Calculated properties

Calculations on polar orthorhombic (Pca21) Hf0.5Zr0.5O2 with Sc on 6.25% of the cation sites and P on 6.25% of the cation sites (stress-free, one quasi-random Hf14Zr14Sc2P2O64 cell, single domain, axis 1 the long one and 3 along the polarization as counted from fluorite) with HSE06 (remark: not checked against measurements; uncertain, as one strain is very soft; linear only in small strains) yield a d31 of -2.3 pm/V, a d32 of -3.8 pm/V, a d15 of 29.5 pm/V and a d24 of 18.4 pm/V. With HSE06, we obtain for Pca2₁ Hf0.75Zr0.25O2 with 12.5% Sc on cation sites, compensated by vacancies on 3.12% of O sites (stress-free, one quasi-random Hf21Zr7Sc4O62 cell, single domain, axis 1 the long one and 3 along the polarization as counted from fluorite) (remark: not checked against measurements) a d31 of -0.2 pm/V, a d32 of -2.6 pm/V, a d15 of -0.3 pm/V and a d24 of 7.8 pm/V.